formula  case  method  remark  result
low-density amorphous structure of InGaZnO4 at 4.75 grams per cubic centimetre  O atom (bonded to 1 In, 1 Ga and 1 Zn; 3.86 Å from the defect) at interstitial H (charge -1; as H on metal; nearest metals Ga at 1.6 Å, Zn at 2.4 Å, Ga at 3.3 Å, Zn at 3.4 Å and Zn at 3.5 Å)  r2SCAN  not checked against measurements; a learned potential made the glass; usually not the lowest form at this charge; without the cell's charged background, about 0.2 eV higher per unit of positive charge; with the core hole its sign may differ  initial-state O 1s binding-energy shift (relative to its element's mean in the defect-free film) -0.15 eV; initial-state O 1s binding-energy shift (relative to the same atom without the defect) -0.06 eV
S substituting for Ni at the metastable form of the coincidence interface of Si-terminated NiSi2(111) with O-terminated α-quartz SiO2(0001)  solute replacing Ni, d = 0.6 Å from the interface plane, solute density 1/0.88 nm⁻², coincidence cell 7:4, twist 19.1°, ε(SiO2) = 2.4%, 2.4%  r2SCAN  not checked against measurements; an idealized interface, with no sites tried inside the SiO2; the partner has distorted; the clean interface may be only metastable; the solute relaxes over 1 Å off that site  segregation energy from a substitutional site in bulk NiSi2 (negative if bound) -3.48 eV
Si–O bond cleavage by aqueous H2PO4⁻ in the low-k organosilicate cluster model Si(CH3)(OH)2-OSiH3  plus 3 explicit H2O, etchant conc. 1 M, proceeding associatively  ωB97M-V/SMD//B3LYP-D4  this method missed its lab check  Gibbs energy of the reactant complex relative to the separated reactants (25 °C) 5.2 kJ/mol; Gibbs energy of the first transition state relative to the separated reactants (Si-O forms, 25 °C) 55.5 kJ/mol; Gibbs energy of the intermediate relative to the separated reactants (adduct, 25 °C) 52.6 kJ/mol; Gibbs energy of the second transition state relative to the separated reactants (Si-O breaks and H transfer, 25 °C) 72.9 kJ/mol; Gibbs energy of the product complex relative to the separated reactants (25 °C) 10.2 kJ/mol
monoclinic-phase (001) ZrO2 on top of a-SiO2  Zr atom (bonded to 7 O at 1.95 to 2.68 Å; 0.6 Å into the monoclinic ZrO2 from the interface) in a stack  r2SCAN ΔSCF on HSE06 geometries  atoms' shifts narrowly missed their lab check; one small model of the interface  core-level Zr 3d binding-energy shift (relative to the mean line inside the monoclinic ZrO2) 0.18 eV